Compound, Space group, System, Functional, Remark, Result
CLa₄Se₃, "P2/c, no. 13", "(010)-oriented surface, 8.4 Å film", HSE06, doubtful: it includes the strain energy of another functional's geometry, γ_surf 0.71 J/m2
V9W, P21/m, "(010) surface, 6.3 Å film", r2SCAN, -, γ_surf 2.78 J/m2
Ti2PtCuAl2, P-6m2, "Mn substituting for Ti, 1 in 16", r2SCAN, "doubtful: the cells may be in different spin or electronic states, so their differences needn't come from the stated change", substitutional energy -0.11 eV
InPt₃Rh, "Cmcm, no. 63", -, PBEsol, -, lowest Γ-point phonon frequency excluding acoustic modes (imaginary reported as negative) 60.41 1/cm
AuNb₄, "C2/m, no. 12", "(100)-oriented surface, 20.2 Å film", r2SCAN, -, γ_surf 3.22 J/m2
W3Cr2, P4/mmm, -, HSEsol, -, average DOS within approximately ±0.2 eV of the Fermi level 0.325 states/eV per atom
AuCo₂Te₄, "I4₁/amd, no. 141", "Ni on the Co site (Ni_Co), 1 in 8", PBEsol, -, "unit-cell parameter a 7.650 Å; cell parameter along the c axis 10.80 Å; doped-site bond distance d_avg, averaged over the 6 nearest neighbours 2.568 Å; volume change per atom 0.486 %"
Hf₄Rh₃Ru, "I4/mmm, no. 139", "Ta on the Hf site (Ta_Hf), 1 in 16", MACE-MPA-0 (machine-learned potential), -, substitutional energy 1.25 eV